intermetallic MgTaCo4Ga2 in P4/mmm, #123 (+1.5% uniaxial strain parallel to [110]) was studied in DFT (r2SCAN), where its total magnetic moment per atom equals 0.20 μB/atom.
Within HSE12s, the barium praseodymium ruthenium oxide Ba2PrRuO6 in P4/mmm, #123 (ordering with P4/mmm symmetry, 67% of pairs unlike) is found to have a total magnetic moment per atom of 0.30 μB/atom.